First-principles data

| Compound | Method | Remark | Result |
|---|---|---|---|
| amorphous La0.7Si0.3ON0.43 on a GaN substrate | r²SCAN with hybrid band edges | a learned potential made the glass; this method failed a lab check: barrier for electrons | conduction band discontinuity (La0.7Si0.3ON0.43 minus GaN) 1.706 eV |
| TiNi3/AlN(0001) | DFT (r2SCAN) | - | areal energy density of the interface 2.12 J/m^2 |
| Hf3Te2(001) grown on Ni3B(011) | r²SCAN+rVV10 | - | W_sep 1.44 J/m^2; minimum atom–atom distance between film and substrate 2.42 Å; ΔΦ (Hf3Te2 relative to Ni3B) -0.74 eV |
| amorphous Sm0.6Hf0.4O1.7 on 4H-SiC | dielectric-dependent PBE0 | a learned potential made the glass; 4f levels left out | theoretical electronic band gap of the insulating layer 5.865 eV |
| Y5Si3/Si(111), with segregated S | r²SCAN with HSE06 band edges | this method failed its lab check | Schottky barrier height for electrons 0.29 eV; Schottky barrier height for holes 0.83 eV |
| Pm-3m LuMg(100) on C2/m Ni3Sn4(001) | r²SCAN+rVV10 | - | W_sep 2.73 J/m^2; minimum atom–atom distance between film and substrate 2.44 Å; ΔΦ (LuMg relative to Ni3Sn4) -1.22 eV |
| amorphous Sc0.5Ti0.5O1.07N0.46 on an In2AsP substrate | r²SCAN with hybrid band edges | a learned potential made the glass; this method failed its lab check | conduction band discontinuity (Sc0.5Ti0.5O1.07N0.46 minus In2AsP) 1.579 eV; valence band discontinuity (barrier for holes from In2AsP into Sc0.5Ti0.5O1.07N0.46) 1.369 eV |
| crystalline Rh on amorphous HfSiO4 with 4.5 O/nm² between them | DFT (r2SCAN) | a learned potential made the glass; this method failed its lab check | Φm,eff 5.763 eV |
| Hf(0001)/HfC(001) interface | r²SCAN+rVV10 | - | W_sep 3.15 J/m^2; work of adhesion (capped at twice the metal surface energy) 3.15 J/m^2; wetting angle 63 °; interface distance d_int 1.69 Å |
| amorphous Y0.6Al0.4O1.5 on a 4H-SiC substrate | DFT (r2SCAN) | a learned potential made the glass | gate insulator density ρ_ins 4.285 g cm⁻³; ε∞ of the gate dielectric 3.353 |
| ZrNi3(10-10) grown on BaZrO3(100) | r²SCAN+rVV10 | this method failed a lab check: work of separation | W_sep 2.23 J/m^2 |
| Cu(110) grown on GdScO3(100) | r²SCAN+rVV10 | this method failed a lab check: work of separation | W_sep 1.41 J/m^2 |
| junction between In0.6875Al0.3125As0.25P0.75 and InGaP (In fraction 0.9375) on InP(001) | HSE06+SOC | - | conduction band offset (In0.9375Ga0.0625P relative to In0.6875Al0.3125As0.25P0.75) -0.300 eV; valence band offset (In0.6875Al0.3125As0.25P0.75 relative to In0.9375Ga0.0625P) 0.022 eV; theoretical band gap of In0.6875Al0.3125As0.25P0.75 1.644 eV; theoretical band gap of In0.9375Ga0.0625P 1.365 eV |
| largely disordered LuW on amorphous Al2O3 with 7 O/nm² between them | r²SCAN with HSE06 band edges | a learned potential made the glass; doubtful | Schottky barrier height for holes 5.081 eV |
| P63/mmc NiSb(0001) on C2/m In2Si2O7(110) | r²SCAN+rVV10 | - | minimum atom–atom distance between film and substrate 1.86 Å; interface dipole Δ -0.39 eV |
| P-3m1 Ti2O(0001) on P42/nmc Zn3P2(101) | r²SCAN+rVV10 | - | minimum atom–atom distance between film and substrate 2.51 Å; interface dipole Δ 0.31 eV |
| InAs(110) grown on LaYO3(001) | r²SCAN+rVV10 | - | W_sep 1.32 J/m^2; minimum atom–atom distance between film and substrate 2.16 Å |
| FeRh(110) on a CdCN2(01-12) substrate | r²SCAN+rVV10 with HSE06 band edges | this method failed a lab check: a barrier's change between two metals on one substrate | Schottky barrier height for electrons 1.56 eV; Schottky barrier height for holes 2.04 eV |
| RuB2(001) grown on LiNbO3(11-20) | r²SCAN+rVV10 | - | minimum atom–atom distance between film and substrate 1.99 Å |
| NiAl/InAlAs2(110) | r²SCAN with HSE06 band edges | this method failed a lab check: a barrier's change between two contacts on one III–V crystal; this method failed a lab check: a barrier's change between two nitrides or other such compounds on Si or Ge | Schottky barrier height for electrons 0.36 eV; Schottky barrier height for holes 1.00 eV |
| CaGa4O7(110) grown on cubic C(100) | r²SCAN+rVV10 | - | minimum atom–atom distance between film and substrate 1.40 Å |
| HfN(100) grown on ScPt3(100) | r²SCAN+rVV10 | - | W_sep 3.79 J/m^2; minimum atom–atom distance between film and substrate 2.55 Å; ΔΦ (HfN relative to ScPt3) -2.96 eV |
| ZrSi2/Si(001), with segregated Sn | DFT (r2SCAN) | - | areal energy density of the interface 0.99 J/m^2 |
| RuAl(100) on a SrHfO3(010) substrate | r²SCAN+rVV10 with HSE06 band edges | this method failed a lab check: a barrier's change between two metals on one substrate | Schottky barrier height for electrons 2.84 eV; Schottky barrier height for holes 2.90 eV |